[r²SCAN] Ru (space group P6_3/mmc), free-standing 0.64 nm thick (0001) film, 3 atomic layers thick, top surface covered by an ordered oxygen overlayer at 7.9 atoms nm⁻², T = 300 K, current ∥ [1-100] (remark: not checked against measurements): width-normalised ballistic conductance for a chemical potential shift of -0.2 eV = 11.1 G₀/nm, width-normalised ballistic conductance for a chemical potential shift of -0.1 eV = 11.1 G₀/nm, width-normalised ballistic conductance for a chemical potential shift of +0.1 eV = 11.4 G₀/nm, width-normalised ballistic conductance for a chemical potential shift of +0.2 eV = 10.3 G₀/nm
[r²SCAN] Ag (space group Fm-3m), free-standing 0.41 nm thick (100) film, 2 atomic layers, 300 K, current along [001] (remark: not checked against measurements): width-normalised ballistic conductance for a chemical potential shift of -0.2 eV = 5.12 G₀/nm, width-normalised ballistic conductance for a chemical potential shift of -0.1 eV = 5.23 G₀/nm, width-normalised ballistic conductance for a chemical potential shift of +0.1 eV = 5.43 G₀/nm, width-normalised ballistic conductance for a chemical potential shift of +0.2 eV = 5.52 G₀/nm
[PBEsol on rescaled r²SCAN geometries] CoSi2 (space group Fm-3m), free-standing 0.38 nm thick (110) film, 2 monolayers, 300 K, transport along [001] (remark: not checked against measurements): width-normalised ballistic conductance for a chemical potential shift of -0.2 eV = 3.41 G₀/nm, width-normalised ballistic conductance for a chemical potential shift of -0.1 eV = 3.32 G₀/nm, width-normalised ballistic conductance for a chemical potential shift of +0.1 eV = 2.68 G₀/nm, width-normalised ballistic conductance for a chemical potential shift of +0.2 eV = 2.61 G₀/nm
[RPBE on rescaled r²SCAN geometries] NiAl (space group Pm-3m), free-standing 0.61 nm thick (110) film, 3 monolayers, 300 K, transport along [001] (remark: not checked against measurements): width-normalised ballistic conductance for a chemical potential shift of -0.2 eV = 7.80 G₀/nm, width-normalised ballistic conductance for a chemical potential shift of -0.1 eV = 8.10 G₀/nm, width-normalised ballistic conductance for a chemical potential shift of +0.1 eV = 9.70 G₀/nm, width-normalised ballistic conductance for a chemical potential shift of +0.2 eV = 8.96 G₀/nm
[RPBE on rescaled r²SCAN geometries] CuAl2 (space group I4/mcm), free-standing 1.41 nm thick (110) film, atomic layers: 13, termination: Al on both faces, as-cut spacing to next Al layer: 1.35 Å, temperature: 300 K, transport direction: [1-1-1] (remark: not checked against measurements): width-normalized ballistic conductance = 14.2 G₀/nm, G_ballistic/A = 0.764 ×10¹⁵ S/m², ratio of ballistic conductance per cross-sectional area to that of the bulk = 0.787, σ/σ_bulk (same constant τ) = 0.637
[PBEsol on rescaled r²SCAN geometries] Ta (space group Im-3m), free-standing 2.34 nm thick (110) film, 10 atomic layers, 300 K, current along [001] (remark: not checked against measurements): width-normalized ballistic conductance = 51.5 G₀/nm, G_ballistic/A = 1.72 ×10¹⁵ S/m², ratio of ballistic conductance per cross-sectional area to that of the bulk = 0.929, σ/σ_bulk (same constant τ) = 0.828
[r²SCAN on rescaled PBEsol geometries] Pt (space group Fm-3m), free-standing 4.98 nm thick (111) film, 22 monolayers, 300 K, transport along [10-1] (remark: not checked against measurements): width-normalized ballistic conductance = 115 G₀/nm, G_ballistic/A = 1.78 ×10¹⁵ S/m², ratio of ballistic conductance per cross-sectional area to that of the bulk = 0.874, σ/σ_bulk (same constant τ) = 0.734
[r²SCAN] Mo (space group Im-3m), free-standing 2.37 nm thick (100) film, 15 monolayers, 300 K, transport along [001] (remark: not checked against measurements): width-normalized ballistic conductance = 24.4 G₀/nm, G_ballistic/A = 0.798 ×10¹⁵ S/m², ratio of ballistic conductance per cross-sectional area to that of the bulk = 0.648, σ/σ_bulk (same constant τ) = 0.410
[r²SCAN] RuAl (space group Pm-3m), free-standing 0.75 nm thick (100) film, 5 atomic layers, both faces Al-terminated, with 5.6 F atoms/nm² adsorbed in an ordered layer on the top face, 300 K, current along [011] (remark: not checked against measurements): width-normalized ballistic conductance = 6.01 G₀/nm, G_ballistic/A = 0.624 ×10¹⁵ S/m², ratio of ballistic conductance per cross-sectional area to that of the bulk = 0.458, σ/σ_bulk (same constant τ) = 0.443, ballistic conductance ratio G/G_clean (same crystallographic direction) = 1.31
[r²SCAN] MoP (space group P-6m2), free-standing 1.13 nm thick (11-20) film, 7 monolayers, 300 K, transport along [1-100] (remark: not checked against measurements; magnetic here, unlike the bulk, perhaps spuriously; functionals differ widely on its moments): width-normalised ballistic conductance for a chemical potential shift of -0.2 eV = 5.09 G₀/nm, width-normalised ballistic conductance for a chemical potential shift of -0.1 eV = 4.75 G₀/nm, width-normalised ballistic conductance for a chemical potential shift of +0.1 eV = 4.54 G₀/nm, width-normalised ballistic conductance for a chemical potential shift of +0.2 eV = 4.56 G₀/nm
[r²SCAN] NbSi2 (space group P6_222), free-standing 0.88 nm thick (0001) film, 4 monolayers, 300 K, transport along [11-20] (remark: not checked against measurements): width-normalized ballistic conductance = 7.07 G₀/nm, G_ballistic/A = 0.623 ×10¹⁵ S/m², ratio of ballistic conductance per cross-sectional area to that of the bulk = 1.74, σ/σ_bulk (same constant τ) = 1.49
[PBEsol + non-self-consistent spin-orbit coupling on rescaled r²SCAN geometries] Ir (space group Fm-3m), free-standing 4.04 nm thick (100) film, 21 monolayers, 300 K, transport along [001] (remark: not checked against measurements; a lower magnetic state may have been missed): width-normalized ballistic conductance = 83.2 G₀/nm, G_ballistic/A = 1.60 ×10¹⁵ S/m², ratio of ballistic conductance per cross-sectional area to that of the bulk = 0.822, σ/σ_bulk (same constant τ) = 0.673